First-principles data

Q: What does rev-vdW-DF2 give for the reaction Rh(EtCp)(cod)* + O* → Rh(cyclo[CH2CH2CHCHCH2CHCHCH])(EtCp)* + OH* on Rh(100) (cod: 1,5-cyclooctadiene) (remark: a lower path, on which other bonds change too, may exist)?
A: The TS C···H distance (bond cleavage) is 1.53 Å, the H-O bond length in the transition state (forming bond) is 1.13 Å, the TS imaginary mode frequency with a frozen slab (absolute value) is 983 1/cm, the q$_{ads}$(TS), net Bader charge is -0.57 e and the ΔZPE‡ (forward) is -0.17 eV.

Task: estimate the rev-vdW-DF2 result for the reaction Ir(C2H4)2(Cp)* → Ir(cyclo[CCHCHCHCH])(C2H4)2* + H* on Ir(100).
Answer: TS C···H distance (bond cleavage) 1.47 Å, TS imaginary mode frequency with a frozen slab (absolute value) 827 1/cm, q$_{ads}$(TS), net Bader charge -0.06 e and ΔZPE‡ (forward) -0.17 eV